Computed values

N12 run on RuMn₂C₆N₆ [P-31m, #162] (remark: not the ground state) finished: total magnetic moment per atom = 0.67 μB per atom
mBEEF run on NiFeSi₂ [P4/mmm, #123] finished: total magnetic moment per atom = 0.36 μB per atom
hybrid DFT (HSE06) run on Mn₆SSe₂Te₃ [Pm, #6] (remark: not the ground state) finished: total magnetic moment per atom = 2.50 μB per atom
DFT (r2SCAN) run on Ni₂CoPtSi₂ [P4mm, #99], with the lattice vectors of PtPdNi₂Si₂ finished: total magnetic moment per atom = 0.14 μB per atom
DFT (r2SCAN) run on MoNb₂ZrS₈ [P3m1, #156] finished: total magnetic moment per atom = 0.13 μB per atom
DFT-PBEsol run on HfCrAs₂ [P-3m1, #164], under biaxial strain of +2% in the (0001) plane finished: total magnetic moment per atom = 0.00 μB per atom
DFT-PBEsol run on Cr₄MnCaSe₈ [F-43m, #216], uniaxially strained by -0.5% along [111] finished: total magnetic moment per atom = 1.21 μB per atom
DFT-PBEsol run on Co₂BaF₆ [P-31m, #162] finished: total magnetic moment per atom = 0.67 μB per atom
r2SCAN+rVV10 run on CuGeF6 [P-1], -1.5% biaxial strain in the (001) plane, other dimensions held finished: total magnetic moment per atom = 0.12 μB per atom
DFT (r2SCAN) run on NiIrMnV [Pmmm, #47] (remark: doubtful) finished: total magnetic moment per atom = 0.61 μB per atom
WC run on Fe₄RuTa [F-43m, #216] finished: total magnetic moment per atom = 1.37 μB per atom
AM05 run on SnPtRhMn [F-43m, #216] finished: total magnetic moment per atom = 1.09 μB per atom